SiHCl<sub>3</sub> adsorbed on freestanding graphene, coverage 0.77 per nm², intact / r2SCAN+rVV10 / shortest nonbonded distance from Cl of the adsorbed species to C of the substrate surface 3.49 Å / largest Si-H bond length change, adsorbed minus free molecule 0.000 Å / largest Si-Cl bond length change, adsorbed minus free molecule 0.000 Å